{"formula": "RuBiSb(010) surface", "sg": "No. 14", "case": "6.8 Å thick film", "xc": "HSE12s", "calculated smallest direct gap [eV]": 0.243}
{"formula": "MgNi2O4", "sg": "No. 63", "case": "Ge_Ni, 1 of 12 replaced", "xc": "r²SCAN", "substitution energy [eV]": -2.6}